Simulation summary

With r2SCAN+rVV10 with HSE06 band edges, we obtain for the SiS2(100) (Ibam)/AlN(11-20) (P63mc) interface a valence offset (film less substrate) of -0.854 eV and a conduction offset (film less substrate) of -2.62 eV.
With r2SCAN+rVV10 with HSE06 band edges, we obtain for the AlO2H(100) (Pnma)/Si3N4(11-20) (P63/m) interface a valence offset (film less substrate) of -0.762 eV and a conduction offset (film less substrate) of 1.30 eV.